Simulation summary

Crystal  Space group  System  Method  Remark  Result
bixbyite In2O3  Ia-3  N-Zn pair (N_O–Zn_In), charge +3, spin 1/2, on the In site with 6 O at a mean 2.19 Å, about C1 symmetry, nucleus: In with 6 O at 2.10 to 2.24 Å, 3.03 Å from the atom with the most spin  HSE06  -  e²Qq/h of ¹¹⁵In 162 MHz; asymmetry parameter of the electric-field-gradient (EFG) tensor 0.17; spin density integrated over the atom's Voronoi cell 0.008 electrons; local s-channel spin population (PAW-sphere projection) 0.004 electrons; PAW-sphere p spin population of the atom 0.004 electrons; d-projected spin magnetization within the atom's PAW sphere 0.003 electrons
ZnGaInO$_4$  No. 10  Tc-on-Ga substitution, Ga and Zn ordered in rows, charge +1, spin 3/2, about Cs symmetry, nucleus: In with 6 O at 2.13 to 2.23 Å, 3.66 Å from the atom with the most spin, mean of 2 alike  DD-PBE0 on HSE06 geometries  the sign means little, as η is near 1  e²Qq/h of ¹¹⁵In 158 MHz